Calculated properties

Calculations on a Ru dopant on an Al site (Ru_Al) in AlN (charge 0, spin 1/2, about C1 symmetry, nucleus: Al with 4 N at 1.88 to 1.89 Å, 3.15 Å from the atom with the most spin) with HSE06 (remark: the isotropic part lacks core polarization) yield an isotropic ²⁷Al HFCC of 15.6 MHz and a ²⁷Al dipolar hyperfine coupling b (A∥ = a_iso + 2b) of 0.98 MHz.